Simulation summary

Crystal	Symmetry	Case	Functional	Remark	log10 of the vacancy concentration per host atom required to trap 50% of the N at 100 °C	log10 of the vacancy concentration per host atom required to trap 50% of the N at 400 °C	log10 of the vacancy concentration per host atom required to trap 50% of the N at 800 °C
W$_{2}$C	P$\bar{3}$1m, trigonal	N trapped at a vacancy of W	r2SCAN	not checked against measurements; the lowest interstitial has a host atom off its site, which may take a high barrier to reach; in the undisturbed crystal it would dissolve less, bind to vacancies more strongly and perhaps move faster	-13.3	-7.4	-4.7
Ta2AlC	P63/mmc	N trapped at a vacancy of C	r²SCAN+rVV10 on rescaled r²SCAN geometries	not checked against measurements	-14.4	-8.3	-5.5
HfB$_{2}$	P6/mmm, hexagonal	N trapped at a vacancy of Hf	r²SCAN+rVV10 on rescaled r²SCAN geometries	not checked against measurements	-15.9	-9.2	-6.1